Formula, Symmetry, Method, Mean atomic volume [Å^3/atom]
SrPb4Se2S3, Immm, DFT-r2SCAN, 28
NbAg2Cu, P4/mmm, DFT-HSE06, 17